Calculated properties

Q: What does DFT (PBE) give for TiSn<sub>3</sub>S<sub>7</sub>Te [R3m, rhombohedral]?
A: The cell parameter a is 7.683 angstrom, the unit cell dimension c is 17.48 angstrom, the crystal density is 4.214 g/cm³ and the mean nearest-neighbour distance is 2.553 angstrom.

Task: estimate the DFT (PBEsol) result for InAlS<sub>3</sub> [P6<sub>3</sub>/mmc, hexagonal].
Answer: volume per atom 20.4 Å^3/atom

Q: What does DFT (PBE) give for Pt<sub>2</sub>CuAl<sub>6</sub> [I4/mmm, tetragonal]?
A: The volume per atom is 17.1 Å^3/atom.

Q: What does DFT (PBE) give for Sn2Pb3Si3 [Pm]?
A: The cell parameter a is 7.631 angstrom, the b is 3.975 angstrom, the unit cell dimension c is 8.395 angstrom, the crystal density is 6.151 g/cm³, the mean nearest-neighbour distance is 2.599 angstrom and the lattice parameter β (conventional cell) is 90.15 deg.

Q: What does PBE0@PBE give for ordered Mg<sub>0.4</sub>Hg<sub>0.6</sub>Te [Imm2, orthorhombic] ([100]–[010] shear strain: +2.25%)?
A: The theoretical band-gap energy is 1.73 eV.

Q: What does DFT (PBE) give for Ni<sub>2</sub>B [I4/mcm, tetragonal]?
A: The cell parameter a is 4.975 angstrom, the unit cell dimension c is 4.264 angstrom, the crystal density is 8.069 g/cm³, the mean nearest-neighbour distance is 2.133 angstrom, the min. B–1NN distance is 2.132 angstrom and the longest B bond length in the first coordination shell is 2.133 angstrom.
In experiments on it, a = 4.991, c = 4.247 Å (C16) and the density is 8.03 g/cm³ (X-ray).

Q: What does PET-OMAD-S (machine-learned potential) give for Pb<sub>2</sub>MgS<sub>2</sub>Se [P3m1, trigonal]?
A: The bulk modulus B is 56 GPa.

Q: What does DFT-LDA give for Si<sub>4</sub>Ge<sub>3</sub> [C2/m, monoclinic]?
A: The DOS within ~0.2 eV of E<sub>F</sub> is 0.363 states/eV per atom.

Task: estimate the PET-OMat-S (machine-learned potential) result for MnPtNi<sub>2</sub> [Pmmm, orthorhombic] (uniaxial [001] strain of -0.5%).
Answer: volume per atom 12.7 Å^3/atom

Task: estimate the DFT (PBEsol) result for ordered Cd<sub>0.75</sub>Zn<sub>0.25</sub>Se [Pm, monoclinic] (external pressure of 4 GPa).
Answer: theoretical band-gap energy 0.72 eV

Q: What does PET-OMat-S (machine-learned potential) give for MgCuSSe [Pmm2, orthorhombic]?
A: The G<sub>H</sub> is 10.56 GPa, the E<sub>VRH</sub> is 29.93 GPa, the Poisson's ratio ν<sub>H</sub> in the Hill approximation is 0.417, the polycrystalline P-wave velocity is 4.441 km s⁻¹, the aggregate shear-wave velocity V<sub>S</sub> is 1.679 km s⁻¹ and the Θ<sub>D</sub> (elastic) is 202.3 K.

Task: estimate the DFT (PBE) result for NiFe [Pm-3m, cubic].
Answer: magnetic moment per atom 1.73 Bohr magnetons per atom
Measurements on Fe0.5Ni0.5 (alloy, Fm-3m) find a saturation moment per atom of 1.56 μB (single crystal, 300 K, disordered, volume magnetization).